Simulation summary

DFT-r2SCAN run on TaVZr2C2N2 [Pm] (remark: doubtful: it includes the strain energy of another functional's geometry) finished: energy of mixing from TaZrCN and VZrCN in the P3m1 structure = -2.263 meV/atom